First-principles data

crystal  case  method  remark  result
Mo–O bond cleavage in MoO₂(OH)-OMoO₂OH (a cluster model of MoO₃) by HF₂⁻ in aqueous solution  no further explicit waters, etchant at 1 mol/L, a path on which the metal first binds the new group  ωB97M-V/C-PCM//B3LYP-D4  this method missed its lab check; the change with temperature is unreliable; another path, with a much lower barrier, may be taken instead; the metal has fewer neighbors than in many solids, so may react far more easily than its film; the metal may hold too few waters; with so few waters the barrier may be far off; ωB97M-V's barriers on metals are below measured ones; forms with a further bridge, which can be much lower, were left out  log10 of the Eyring rate per bond in s⁻¹ (80 °C, 1 mol/L of etchant) 12.4
aqueous cleavage of the Sn-O bond of Sn(OH)3-OGa(OH)2(H2O) (a cluster model of an oxide of In, Ga, Zn or Sn, such as IGZO or ITO) by H2O2 (keeping its O-O bond)  3 further explicit waters, etchant at 1 mol/L, a path on which the metal first binds the new group  LC-ωPBE-D3(BJ)/SMD//B3LYP-D4  this method missed its lab check; the metal has fewer neighbors than in many solids, so may react far more easily than its film; the metal may hold too few waters; ωB97M-V's barriers on metals are below measured ones; forms with a further bridge, which can be much lower, were left out  log10 of the Eyring rate per bond in s⁻¹ (25 °C, 1 mol/L of etchant) 4.3
the aqueous cleavage of the Ta-O bond of TaO(OH)2-OTaO(OH)2 (a cluster model of Ta2O5) by HF  6 further explicit waters, etchant at 1 mol/L, a path on which the metal first binds the new group  ωB97M-V/C-PCM//B3LYP-D4  this method missed its lab check; the change with temperature is unreliable; the metal has fewer neighbors than in many solids, so may react far more easily than its film; the metal may hold too few waters; ωB97M-V's barriers on metals are below measured ones; forms with a further bridge, which can be much lower, were left out  log10 of the Eyring rate per bond in s⁻¹ (80 °C, 1 mol/L of etchant) 1.6
In–As bond cleavage in In(OH)₂(H₂O)-AsH₂ (a cluster model of InAs) by OH⁻ in aqueous solution  4 further explicit waters, etchant at 1 mol/L, hydrolysis  LC-ωPBE-D3(BJ)/SMD//B3LYP-D4  this method missed its lab check; the change with temperature is unreliable; the metal has fewer neighbors than in many solids, so may react far more easily than its film; the metal may hold too few waters; ωB97M-V's barriers on metals are below measured ones  log10 of the Eyring rate per bond in s⁻¹ (80 °C, 1 mol/L of etchant) -2.8
aqueous cleavage of the Si-C bond of Si(OH)2-CH2 in the ring Si(OH)2CH2(SiH2CH2)2 (a cluster model of SiC or SiCO) by HF  3 further explicit waters, etchant at 1 mol/L, associative path  LC-ωPBE-D3(BJ)/SMD//B3LYP-D4  this method missed its lab check; the change with temperature is unreliable; a lower path may exist  log10 of the Eyring rate per bond in s⁻¹ (80 °C, 1 mol/L of etchant) -15.7
hydrolysis of the Al–N bond in the AlN cluster model Al(NH₂)₂(NH₃)-NHAl(NH₂)₂(NH₃) by H2O in aqueous solution  3 further explicit waters, in pure water, hydrolysis  PBE0-D3(BJ)/SMD//B3LYP-D4  this method missed its lab check; the change with temperature is unreliable; the metal has fewer neighbors than in many solids, so may react far more easily than its film; the metal may hold too few waters; ωB97M-V's barriers on metals are below measured ones; forms with a further bridge, which can be much lower, were left out  log10 of the Eyring rate per bond in s⁻¹ (80 °C, in pure water) 8.1; log10 of the Eyring rate per bond in s⁻¹ (160 °C, in pure water) 9.0
aq. H₂SO₅ oxidation of SiH(GeH₃)₂-GeH₃ (Si-Ge bond, SiGe cluster model)  3 further explicit waters, etchant at 1 mol/L, its parts already together, one-step oxidation  PBE0-D3(BJ)/SMD//B3LYP-D4  this method missed its lab check; the change with temperature is unreliable; another saddle is lower in this method; ωB97M-V's barriers for Ge and SiGe are far above those from measured etch rates  log10 of the Eyring rate per bond in s⁻¹ (80 °C, 1 mol/L of preassociated etchant) -7.5; log10 of the Eyring rate per bond in s⁻¹ (130 °C, 1 mol/L of preassociated etchant) -6.2
B(OH)₂-OSi(OH)₃ + F⁻ reaction in water (B-O cleavage, borosilicate glass cluster model)  2 further explicit waters, etchant at 1 mol/L, associative path  r2SCAN-D4/SMD//B3LYP-D4  this method missed its lab check; the change with temperature is unreliable  log10 of the Eyring rate per bond in s⁻¹ (80 °C, 1 mol/L of etchant) 2.8
neutral hydrolysis of the Si-O bond of Si(CH₂NH₂)(OH)₂-OSiH₃ in water (cluster model of a low-k film or silane monolayer)  3 further explicit waters, in pure water, associative path  LC-ωPBE-D3(BJ)/SMD//B3LYP-D4  this method missed its lab check; the change with temperature is unreliable  log10 of the Eyring rate per bond in s⁻¹ (80 °C, in pure water) 4.1; log10 of the Eyring rate per bond in s⁻¹ (160 °C, in pure water) 4.1
cleavage of the Al–N bond by HCl in water for the Al(OH)F(H₂O)-NHAl(OH)₂(H₂O) cluster model of AlN  3 further explicit waters, etchant at 1 mol/L, its parts already together, a path on which the metal first binds the new group  LC-ωPBE-D3(BJ)/SMD//B3LYP-D4  this method missed its lab check; the change with temperature is unreliable; the metal has fewer neighbors than in many solids, so may react far more easily than its film; the metal may hold too few waters; ωB97M-V's barriers on metals are below measured ones; forms with a further bridge, which can be much lower, were left out  log10 of the Eyring rate per bond in s⁻¹ (80 °C, 1 mol/L of preassociated etchant) -0.1
the aqueous cleavage of the Si-O bond of Si(CH3)(OH)2-OSiH3 (a cluster model of a low-k organosilicate) by H3PO4 with H3O⁺  3 further explicit waters, etchant at 1 mol/L, its parts already together, associative path  ωB97M-V/C-PCM//B3LYP-D4  this method missed its lab check; the change with temperature is unreliable  log10 of the Eyring rate per bond in s⁻¹ (80 °C, 1 mol/L of preassociated etchant) -3.1; log10 of the Eyring rate per bond in s⁻¹ (160 °C, 1 mol/L of preassociated etchant) -2.3
aqueous Y-O scission with F⁻ as the etching species (YF₂(H₂O)-OY(OH)₂(H₂O) cluster for Y₂O₃)  3 further explicit waters, etchant at 1 mol/L, a path on which the metal first binds the new group  LC-ωPBE-D3(BJ)/SMD//B3LYP-D4  this method missed its lab check; the change with temperature is unreliable; the metal has fewer neighbors than in many solids, so may react far more easily than its film; the metal may hold too few waters; ωB97M-V's barriers on metals are below measured ones; forms with a further bridge, which can be much lower, were left out  log10 of the Eyring rate per bond in s⁻¹ (80 °C, 1 mol/L of etchant) 7.1